the Zr-Sn compound Zr3Sn (P6_3/mmc) was studied in v2-sregTM, where its electronic density of states near the Fermi level (within about 0.2 eV) equals 0.849 states/eV per atom.

Within HSE06+D3(BJ), Zr4P2Se3S (Pm) (-0.75% [100] uniaxial strain) (remark: doubtful) is found to have an electronic density of states near the Fermi level (within about 0.2 eV) of 0.263 states/eV per atom.

titanium platinum phosphide (TiPt5P) (P4/mmm) was studied in HISS (remark: without LO-TO splitting), where its top zone-centre optical mode equals 363 cm-1.

Within PBE0, LiTiPtGa (F-43m) is found to have a calculated minimum vertical band gap of 2.874 eV.